La2Pt4CuSi3 [P-4m2] | DFT (r2SCAN) | average QTAIM charge of La 1.67 e | average QTAIM charge of Pt -1.40 e | average QTAIM charge of Cu 0.12 e | average QTAIM charge of Si 0.71 e